Calculated properties

We ran PBEsol on HSE06 geometries on the complex formed by an O atom occupying a C lattice site and a C vacancy in zinc-blende SiC (3C polytype, charge +1, spin 1/2, about Cs symmetry, nucleus: C with 4 Si at 1.87 to 2.02 Å, 3.42 Å from the atom with the most spin, mean of 2 alike) and found that its A_iso(¹³C) is 41.7 MHz, its b(¹³C) (where A∥ = a + 2b) is 4.08 MHz and its spin-up minus spin-down electron count in the atom's Voronoi cell is 0.046 electrons.

When interstitial C next to interstitial C in C (space group Fd-3m) (charge +1, spin 1/2, about C2h symmetry, nucleus: C with 3 C at 1.33 to 1.35 Å, part of the defect and with the most spin, mean of 2 alike) is calculated with DD-PBE0 on HSE06 geometries, the A_iso(¹³C) is 16.6 MHz, the b(¹³C) (where A∥ = a + 2b) is 35.8 MHz and the spin-up minus spin-down electron count in the atom's Voronoi cell is 0.290 electrons.